Simulation summary

Task: estimate the DFT-LDA result for trigonal Ag2 Sr1 Te2 (space group P-3m1) (remark: doubtful).
Answer: static dielectric constant 14.5

Task: estimate the PBEsol+D3(BJ) result for tetragonal In2 P4 Sn1 Zn1 (space group I-42m).
Answer: volume 23.1 Å³ per atom